Simulation summary

An O atom (neighbours Ga at 1.79 Å (which has 4 O), Ga at 1.82 Å (4 O), In at 2.55 Å (4 O); 2.3 Å from the defect) at an O vacancy (charge 0; the missing O was bonded to 2 In and 1 Ga; nearest metals In at 1.0 Å, In at 2.2 Å, Ga at 2.9 Å, Ga at 3.4 Å and Zn at 3.7 Å) in amorphous InGaZnO4 (cooled at 270 K/ps) (1 eV broadening, energy scale calibrated to ZnO's measured peak) was studied in r2SCAN with half a core hole (remark: such values missed their lab check; a learned potential made the glass; the structure isn't a minimum in HSE06), where its onset of the O K-edge absorption (where the cross-section reaches 0.25 Mb) equals 532.07 eV, its centroid of the O K-edge absorption (over 528 to 548 eV) equals 538.82 eV, its peak energy of the O K-edge absorption (1st of 4 peaks) equals 534.8 eV, its peak energy of the O K-edge absorption (2nd of 4 peaks) equals 537.0 eV, its peak energy of the O K-edge absorption (3rd of 4 peaks) equals 540.2 eV and its peak energy of the O K-edge absorption (4th of 4 peaks) equals 543.0 eV.